* ordered Cs0.8K0.2Au in P4/mmm, #123: r²SCAN average Bader volume per Cs atom 36.0 Å3, average Bader volume per K atom 20.1 Å3, average Bader volume per Au atom 41.4 Å3
* MgRhIr2B in P4/mmm: r²SCAN average Bader volume per Mg atom 5.3 Å3, average Bader volume per Rh atom 17.2 Å3, average Bader volume per Ir atom 20.0 Å3, average Bader volume per B atom 5.4 Å3
* MgSi in P2_1/m, #11: r²SCAN average Bader volume per Mg atom 6.8 Å3, average Bader volume per Si atom 31.3 Å3
* KCa2ReN4 in Pmn2_1, #31: r²SCAN average Bader volume per K atom 19.7 Å3, average Bader volume per Ca atom 13.9 Å3, average Bader volume per Re atom 13.5 Å3, average Bader volume per N atom 19.8 Å3
* CePdZn in Pnma, #62: r²SCAN average Bader volume per Ce atom 21.3 Å3, average Bader volume per Pd atom 23.7 Å3, average Bader volume per Zn atom 17.2 Å3
* Ca4NF5 in Immm: r²SCAN average Bader volume per Ca atom 12.1 Å3, average Bader volume per N atom 19.3 Å3, average Bader volume per F atom 16.1 Å3
* C14H14N4O4 in P-1: r²SCAN+rVV10 average Bader volume per C atom 8.9 Å3, average Bader volume per H atom 5.4 Å3, average Bader volume per O atom 17.5 Å3, average Bader volume per N atom 13.4 Å3
* lithiowodginite (LiTa3O8): r²SCAN average Bader volume per Li atom 3.3 Å3, average Bader volume per Ta atom 9.2 Å3, average Bader volume per O atom 13.3 Å3
* Ni3Zn2B in C2/m, #12: r²SCAN average Bader volume per Ni atom 10.8 Å3, average Bader volume per Zn atom 11.4 Å3, average Bader volume per B atom 7.0 Å3
* CaNiAs in P6_3/mmc, #194: r²SCAN average Bader volume per Ca atom 13.6 Å3, average Bader volume per Ni atom 17.8 Å3, average Bader volume per As atom 26.5 Å3
* HfTe3 in P2_1/m, #11: r²SCAN+rVV10 average Bader volume per Hf atom 14.8 Å3, average Bader volume per Te atom 33.9 Å3
* CsLiPbSe2 in C2/m: r²SCAN+rVV10 average Bader volume per Cs atom 40.1 Å3, average Bader volume per Li atom 3.7 Å3, average Bader volume per Pb atom 33.7 Å3, average Bader volume per Se atom 42.5 Å3